Calculated properties

Within PBEsol, Mg<sub>2</sub>SnGeN<sub>4</sub> (Pc, #7) is found to have a CBM effective mass of 0.18 mₑ.

A nanosheet of 1T-SnSe<sub>2</sub> (layer count 1) was studied in LDA, where its CBM effective mass equals 0.32 mₑ.

Within PBE, Li<sub>4</sub>GeS<sub>2</sub>O<sub>2</sub> (Cmcm, #63) (remark: doubtful) is found to have a CBM effective mass of 0.75 mₑ.

ordered AlP<sub>0.5</sub>As<sub>0.5</sub> (P1, #1) was studied in PBE (remark: doubtful), where its CBM effective mass equals 0.32 mₑ.

Within SCAN, ScIn<sub>3</sub>O<sub>6</sub> (Cm, #8) is found to have a CBM effective mass of 0.27 mₑ.

InGaScN3 (P21) was studied in LDA, where its CBM effective mass equals 0.42 mₑ.

Within PBE+D3(BJ), BiSb<sub>3</sub>Se<sub>4</sub>Te<sub>2</sub> (Pm, #6) (remark: doubtful: the gap is so narrow that the bands may be inverted) is found to have a CBM effective mass of 0.12 mₑ.

A nanosheet of Sn<sub>4</sub>TeS<sub>3</sub>Se<sub>4</sub> (P3m1, #156) (layer count 1) was studied in PBE+D3(BJ), where its CBM effective mass equals 0.32 mₑ.

Within PBEsol, ScIn2AlN4 (Pmmm) is found to have a CBM effective mass of 0.14 mₑ.

Within PBE, ScZnAlO<sub>4</sub> (R3m, #160) is found to have a CBM effective mass of 0.40 mₑ.

Ga<sub>3</sub>Al<sub>2</sub>P<sub>3</sub>As<sub>2</sub> (R3m, #160) was studied in LDA, where its CBM effective mass equals 0.36 mₑ.

MgZnIn4O8 (F-43m) was studied in r2SCAN+D4, where its CBM effective mass equals 0.24 mₑ.